Within optB88-vdW//rev-vdW-DF2, SiH3SiHSiH3 adsorbed on Si-terminated CoSi2(111) precovered with 2.7 Me-amd per nm² (1.49 nm² cell, Me-amd: N,N'-dimethylacetamidinate) (remark: the same calculation in rev-vdW-DF2 missed its lab check on clean surfaces; the layer has a lower arrangement that the search missed) is found to have a formation energy (against SiH4(g) and H2(g)) of -0.38 eV. Within r2SCAN+rVV10//rev-vdW-DF2, C2H5 adsorbed on Mo(110) precovered with 1.7 C6H6 per nm² (1.75 nm² cell) (remark: the same calculation in rev-vdW-DF2 missed its lab check on clean surfaces) is found to have a formation energy (against CH4(g) and H2(g)) of 0.57 eV. Cu(CH3N(CH3)CH2C(CH3)O)(dmap) adsorbed on Al/Cu-terminated η2-CuAl(001) (axes b < c < a) (dmap: 1-dimethylamino-2-propoxide) was studied in rev-vdW-DF2 (remark: this method missed its lab check), where its formation energy (against Cu(s), CH4(g), H2O(g), NH3(g) and H2(g)) equals 6.40 eV. Within optB88-vdW//rev-vdW-DF2, AlH(CH3) adsorbed on Al/Sc-terminated Al3Sc(111) precovered with 8.6 CH3 per nm² (1.16 nm² cell) (remark: the same calculation in rev-vdW-DF2 missed its lab check on clean surfaces; the layer rearranges into a higher form than its reference, and a lower one may exist) is found to have a formation energy (against Al(s) and CH4(g)) of 1.07 eV. Within RPBE//rev-vdW-DF2, SiH3 on the CH3-modified Mo3Si(110) slab (silicon termination, initial CH3 surface density 7.4 per nm²) (1.35 nm² cell) (remark: the same calculation in rev-vdW-DF2 missed its lab check on clean surfaces; the layer rearranges into a lower form than its reference) is found to have a formation energy (against SiH4(g) and H2(g)) of 0.39 eV and a change in adsorption energy from the clean surface (positive if weaker) of 1.07 eV. CH3O adsorbed on Ru(0001) with a precoverage of 2.0 CH2CHCHCH2 nm⁻² (1.02 nm² cell) was studied in r2SCAN+rVV10//rev-vdW-DF2 (remark: the same calculation in rev-vdW-DF2 missed its lab check on clean surfaces), where its formation energy (against CH4(g), H2O(g) and H2(g)) equals 0.59 eV and its change in adsorption energy from the clean surface (positive if weaker) equals 0.27 eV. HCOO adsorbed on Ir(111) with a precoverage of 2.9 PF3 nm⁻² (1.03 nm² cell) was studied in rev-vdW-DF2 (remark: this method missed its lab check on clean surfaces), where its formation energy (against H2O(g), CH4(g) and H2(g)) equals 1.13 eV and its change in adsorption energy from the clean surface (positive if weaker) equals 0.02 eV. Within HISS, near-interface O interstitial in Si4O5N2/Si(001) (2.7 Å into the amorphous Si4O5N2 from interface 1, bonded to 1 N + 1 Si at charge 0, bonded to 2 Si at charge -2, Fermi level at the VBM of Si, against O2 molecules) (remark: one site in one model; not checked against measurements) is found to have a formation energy (charge 0) of 0.06 eV and a formation energy (charge -2) of 1.64 eV.